DFT results

Within r2SCAN on HSE06 geometries, F on O's site next to Si on Hf's site in HfSiO4 [I41/amd] (charge +2, spin 1/2, about C1 symmetry, nucleus: Hf with 8 O at 2.05 to 2.56 Å, 2.15 Å from the atom with the most spin) (remark: the isotropic part lacks core polarization) is found to have a ¹⁷⁷Hf Fermi contact hyperfine interaction of -14.6 MHz and a ¹⁷⁷Hf anisotropic hyperfine parameter b (A∥ = a + 2b) of 0.42 MHz.

The reaction Nb-O + HF → Nb-F + H-O of one molecule with one Nb-O bond in non-crystalline Nb2O5 (scission of a representative 2 Å bond, with 6 O around the attacked niobium and 2 Nb subtending 163° at the leaving oxygen) was studied in transition-state theory on r2SCAN+rVV10 (remark: not checked against measurements; a learned potential made the glass; other bonds change too; may be several orders of magnitude too high; the search is unsure in glasses with a metal; the attacked bond doesn't fully break; no tunnelling or back reaction), where its reaction rate per bond at 25 °C in equilibrium with a gas reservoir at 1 bar (log10 of the value in s⁻¹) equals -4.5.